Computed values

We ran DFT-r2SCAN on the Σ11 (77-1)/(-5-57)[1-10] asymmetric tilt grain boundary in fcc Cu (remark: a lower structure may exist; may depend on the cell's size) and found that its shortest Cu-Cu distance is 2.34 Å.